Q: What does DFT (PBE) give for the (100) orthorhombic Ti₂CN surface in Pmmn (t_film = 9.0 Å)?
A: The density of electronic states g(E) within roughly 0.2 eV on either side of the Fermi level is 0.429 states/eV per atom.

Task: estimate the DFT-LDA result for the (101̄0) trigonal TiHfN₂ surface in P3̄m1 (t_film = 5.3 Å).
Answer: density of electronic states g(E) within roughly 0.2 eV on either side of the Fermi level 0.299 states/eV per atom

Task: estimate the DFT (PBE) result for the (010) surface of FeCo2Pt3 in C2/m (3.8 Å film).
Answer: density of electronic states g(E) within roughly 0.2 eV on either side of the Fermi level 1.170 states/eV per atom, spin polarization around the Fermi energy -68.29 % and maximum spin magnetic moment on a single atom 3.147 μB

Q: What does r2SCAN meta-GGA give for the (110) cubic vanadium surface in Im3̄m (t_film = 8.4 Å)?
A: The density of electronic states g(E) within roughly 0.2 eV on either side of the Fermi level is 1.487 states/eV per atom.

Q: What does DFT (PBEsol) give for the (010) orthorhombic PtHfSi₂ surface in Pmn2₁ (t_film = 17.1 Å)?
A: The density of electronic states g(E) within roughly 0.2 eV on either side of the Fermi level is 0.382 states/eV per atom.

Q: What does DFT (PBEsol) give for orthorhombic SnCa₂Ge in Amm2?
A: The density of electronic states g(E) within roughly 0.2 eV on either side of the Fermi level is 0.499 states/eV per atom and the mean magnitude of the group velocity on the Fermi surface is 4.051 10⁵ m/s.

Q: What does DFT (PBEsol) give for orthorhombic TaScGe₄ in F222?
A: The density of electronic states g(E) within roughly 0.2 eV on either side of the Fermi level is 0.346 states/eV per atom, the Voigt–Reuss–Hill shear modulus is 91.54 GPa and the polycrystalline Young's modulus (Hill) is 222.0 GPa.

Q: What does DFT-LDA give for the (100) tetragonal gold surface in I4/mmm (t_film = 11.9 Å)?
A: The density of electronic states g(E) within roughly 0.2 eV on either side of the Fermi level is 0.311 states/eV per atom.

Task: estimate the DFT-LDA result for NbW2S6 in Cm.
Answer: density of electronic states g(E) within roughly 0.2 eV on either side of the Fermi level 0.333 states/eV per atom

Q: What does DFT (PBEsol) give for the (112̄0) rhombohedral InGaSbBi surface in R3m (t_film = 6.8 Å)?
A: The density of electronic states g(E) within roughly 0.2 eV on either side of the Fermi level is 0.126 states/eV per atom.

Q: What does DFT (PBEsol) give for hexagonal diamond tin in P6₃/mmc (remark: doubtful)?
A: The density of electronic states g(E) within roughly 0.2 eV on either side of the Fermi level is 0.052 states/eV per atom.

Task: estimate the DFT (PBE) result for a (001) slab of MoW (~9 Å slab cut parallel to {110} of the cubic parent structure, with Nb occupying the outermost Mo sites).
Answer: density of electronic states g(E) within roughly 0.2 eV on either side of the Fermi level 0.734 states/eV per atom

Task: estimate the DFT (PBE) result for the (100) orthorhombic InNi₂Sb surface in Pmn2₁ (t_film = 3.8 Å).
Answer: density of electronic states g(E) within roughly 0.2 eV on either side of the Fermi level 0.725 states/eV per atom

Q: What does DFT-LDA give for a 2D form of 1T-Nb₂CS₂ (3L)?
A: The density of electronic states g(E) within roughly 0.2 eV on either side of the Fermi level is 0.259 states/eV per atom.

Task: estimate the DFT (PBE) result for tetragonal Fe₂CsAs₂ in I4/mmm.
Answer: density of electronic states g(E) within roughly 0.2 eV on either side of the Fermi level 0.787 states/eV per atom, spin polarization around the Fermi energy -64.96 % and maximum spin magnetic moment on a single atom 0.974 μB

Task: estimate the DFT (PBEsol) result for the (101̄0) rhombohedral NiPd surface in R3̄m (t_film = 6.1 Å).
Answer: density of electronic states g(E) within roughly 0.2 eV on either side of the Fermi level 1.615 states/eV per atom, spin polarization around the Fermi energy -73.58 % and maximum spin magnetic moment on a single atom 0.899 μB

Q: What does DFT-LDA give for the (100) tetragonal Zr₃Si₂ surface in P4/mbm (t_film = 7.1 Å)?
A: The density of electronic states g(E) within roughly 0.2 eV on either side of the Fermi level is 1.131 states/eV per atom.

Q: What does WC give for the (010) orthorhombic Sn₂CuAu surface in Pnnm (t_film = 3.6 Å)?
A: The density of electronic states g(E) within roughly 0.2 eV on either side of the Fermi level is 0.510 states/eV per atom.

Task: estimate the DFT-LDA result for L12 Pd₃La in Pm3̄m.
Answer: density of electronic states g(E) within roughly 0.2 eV on either side of the Fermi level 0.250 states/eV per atom and mean magnitude of the group velocity on the Fermi surface 7.332 10⁵ m/s

Task: estimate the DFT-LDA result for the (11-20) surface of Ca2N in R-3m (8.9 Å film).
Answer: density of electronic states g(E) within roughly 0.2 eV on either side of the Fermi level 0.352 states/eV per atom

Task: estimate the r2SCAN meta-GGA result for the (110) B2 nickel monoaluminide surface in Pm3̄m (t_film = 6.1 Å).
Answer: density of electronic states g(E) within roughly 0.2 eV on either side of the Fermi level 0.531 states/eV per atom

Task: estimate the DFT (PBEsol) result for a (100) slab of Ga₃Ti (~8 Å thick, outermost Ga replaced by Si).
Answer: density of electronic states g(E) within roughly 0.2 eV on either side of the Fermi level 0.454 states/eV per atom

Q: What does LDA+SOC give for orthorhombic PtRu₂ in Immm?
A: The density of electronic states g(E) within roughly 0.2 eV on either side of the Fermi level is 0.868 states/eV per atom and the mean magnitude of the group velocity on the Fermi surface is 4.410 10⁵ m/s.

Q: What does DFT-LDA give for the (100) tetragonal MoTiC surface in I4̄m2 (t_film = 6.3 Å)?
A: The density of electronic states g(E) within roughly 0.2 eV on either side of the Fermi level is 0.791 states/eV per atom.